First-principles data

Q: What does HSE06 hybrid DFT give for a V_O complex with 2 N replacing 2 neighboring O, near the a-La2O3/a-SiO2 interface (z = 0.5 Å into amorphous La2O3, with z = 0 at interface 1) (remark: one site in one model)?
A: The total spin moment in charge state 0 is 0.00 μ_B.

Task: estimate the r2SCAN meta-GGA result for heavily doped AlSb (F-43m) with 1.56% substitution of Sb by O ([O] = 2.7×10²⁰ cm⁻³) (neutral dopant array, unrelaxed cell (undoped r2SCAN+rVV10 lattice), site symmetry 3m, SOC off) (remark: not checked against measurements).
Answer: calculated average position of the spin-minority impurity-derived gap band with respect to the valence band top 0.94 eV, calculated minority-spin in-gap impurity band minimum (energy above the VBM) 0.57 eV, calculated top of the minority-spin in-gap impurity band relative to the VBM 1.08 eV, band filling of the minority-spin impurity states in the gap 0.0 %, O-projected weight of the in-gap impurity band (minority spin) 8 % and weight of the minority-spin in-gap impurity band on the neighbors of O 23 %